DFT results

| Formula | Space group | Case | lab value | Functional | Remark | Result |
|---|---|---|---|---|---|---|
| rhombohedral Ta$_2$V$_3$Mn(10$\bar{1}$1) surface | No. 166 | without spin polarization | - | r2SCAN meta-GGA | - | surface energy 3.40 J/m² |
| cubic Mn$_4$C | No. 221 | - | - | r2SCAN meta-GGA | - | surface energy of the lowest termination of the easiest face 1.74 J/m²; work function of the lowest termination of the easiest face 4.03 eV |
| hexagonal Ti$_5$Sb$_3$N | No. 193 | - | - | r2SCAN meta-GGA | - | formation energy -0.83 eV per atom |
| trigonal GaSiO$_3$(10$\bar{1}$1) surface | No. 162 | - | - | r2SCAN+rVV10 | about 0.7 eV less on a face of like energy | semilocal electron affinity 2.53 eV; semilocal ionisation energy 7.13 eV |
| Na2MnAs2 | Ibam | (010) surface | - | RPBE | - | adsorption energy of N by RPBE 0.67 eV |
| BaPbO3 | Imma | - | BaPbO3 (perovskite, Pm-3m): density = 8.3 g/cm³ | r2SCAN+rVV10 | - | density 8.33 g/cm³; energy above competing phases -42 meV/atom; cohesive energy 4.73 eV/atom |
| orthorhombic Ag$_2$BiO$_3$ | No. 34 | - | - | r2SCAN meta-GGA | - | shear modulus 13 GPa; Young's modulus 37 GPa |
| rhombohedral CdAl$_4$As$_4$S | No. 160 | - | - | derived from HSE06, and from the study of doping limits (r2SCAN, against HSE06's band edges) | - | span between the two doping limits 1.24 eV |
| Na2BaSi2O6 | P21 | - | - | r2SCAN meta-GGA | - | magnetic moment 0.00 μB per atom |
| rhombohedral La$_7$Ag$_8$RhO$_{16}$ | No. 166 | - | - | B3LYP | - | magnetic moment 0.00 μB per atom |
| CsGa7 | R-3m | - | - | r2SCAN meta-GGA | - | formation energy -0.16 eV per atom |
| Dy2Pt9Ge3 | C2/c | - | - | r2SCAN meta-GGA | 4f moments left out | magnetic moment 0.00 μB per atom |
| Ag2CdSiS4 | I-4 | - | - | r2SCAN+rVV10 | - | shear modulus 13 GPa; Young's modulus 37 GPa |
| wolframite-type scandium niobate | No. 13 | - | - | r2SCAN, of the electrons alone, at long wavelengths | - | refractive index 2.232; birefringence 0.126 |
| orthorhombic BaAu$_3$Ga$_2$ | No. 63 | - | - | r2SCAN meta-GGA | - | formation energy -0.59 eV per atom |
| BaSr3Ga8(SeO3)16 | P1 | - | - | HSE06 hybrid DFT | - | magnetic moment 0.00 μB per atom |
| orthorhombic BaCu$_2$Te$_2$ | No. 62 | neutral copper vacancy (V$_{Cu}$), Cu-rich conditions | - | r2SCAN+rVV10 | - | formation energy -0.33 eV |
| Ti$_2$CF$_2$ MXene | - | - | - | r2SCAN meta-GGA | - | magnetic moment 0.00 μB per atom |
| Sr3IrO6 | P21/c | (010) surface | - | r2SCAN+rVV10 | - | surface energy 1.34 J/m² |
| monoclinic LaY$_3$Sc$_4$O$_{12}$ | No. 6 | - | - | HSE06 hybrid DFT | - | electronic permittivity 4.13; lowest optical vibration at Γ 97 cm⁻¹; highest vibration at Γ, with the longitudinal shift 705 cm⁻¹ |
| orthorhombic KTmHgS$_3$(010) surface | No. 63 | - | - | r2SCAN+rVV10 | 4f levels left out | semilocal ionisation energy 3.70 eV; semilocal electron affinity 1.38 eV |
| rhombohedral BiAlO3 | R3c | - | - | HSE06 hybrid DFT | - | calculated band gap 4.06 eV |
| rhombohedral RbGdO$_2$ | No. 166 | - | - | r2SCAN meta-GGA | - | calculated band gap 3.90 eV |
| trigonal K$_4$Hf$_5$O$_{12}$ | No. 164 | - | - | an optimally tuned hybrid (PBE-based, with a spin-orbit correction) | - | calculated excess of the least direct gap over the band gap, by the optimally tuned hybrid 0.00 eV |
| monoclinic La$_3$PtSn$_3$ | No. 12 | - | - | r2SCAN meta-GGA | - | formation energy -1.00 eV per atom |
| V2Mo2O11 | R-3m | - | - | HSE06 hybrid DFT | - | calculated least direct gap 1.76 eV |
| antiperovskite Mn3InN | Pm-3m | - | - | r2SCAN meta-GGA | - | density 7.09 g/cm³; energy above competing phases -21 meV/atom; cohesive energy 3.71 eV/atom; states at Fermi level 0.52 per eV per atom |
| NaBa4Al2B8O18Br3 | P42nm | - | - | an estimate of Ce³⁺'s light (r2SCAN+U ΔSCF and a learned potential's force constants) | - | estimated Stokes shift of Ce³⁺ 0.18 eV; estimated width of each of Ce³⁺'s two emission bands at 300 K 172 meV |
| tetragonal Ti$_5$Fe$_3$ | No. 123 | - | - | r2SCAN meta-GGA | - | volume 13.7 Å³ per atom |
| Ba4Zr3O10 | I4/mmm | - | - | r2SCAN meta-GGA | no self-trapped carrier was found | electron self-trapping energy 0.00 eV; self-trapping energy of an electron on a metal or metalloid 0.00 eV |
| cubic germanium telluride | - | - | GeTe (R3m): optical gap = 0.5 eV | HSE06 hybrid DFT | - | calculated band gap 0.42 eV |
| Ni2Si | P-62m | (30-32) surface, no spin | - | r2SCAN meta-GGA | - | surface energy 2.06 J/m² |